DFT results

## interstitial H near the interface of SiO2 on Si(001) under 1.5% biaxial compression, 8.3 Å into the Si from interface 1, bonded to 2 Si at charge +1, bonded to 1 Si at charge -1
r²SCAN results
remark: one site in one model; a metastable level in HSE06; the same calculation in HSE06 missed its lab check
Fermi energy relative to the Si VBM at which charge states +1 and 0 are equally stable: 0.49 eV
Fermi energy relative to the Si VBM at which charge states 0 and -1 are equally stable: 0.40 eV

## O vacancy near the interface of HfO2/SiO2 on Si(001), 2.2 Å into the amorphous SiO2 from interface 1, the upper (001) face of Si against SiO2, at a site bonded to 2 Si
HSE results
remark: one site in one model; one charge is only metastable; not converged with the cell's size; this method missed its lab check
Fermi energy relative to the Si VBM at which charge states +2 and +1 are equally stable: -0.88 eV
trap depth below the Si conduction band, +2/+1 transition: 2.01 eV
+2/+1 CTL referenced to the VBM of amorphous SiO2: 2.92 eV
E_CBM(a-SiO2) − ε(+2/+1): 4.56 eV
+2/+1 CTL referenced to the VBM of amorphous HfO2: 2.31 eV
E_CBM(a-HfO2) − ε(+2/+1): 3.24 eV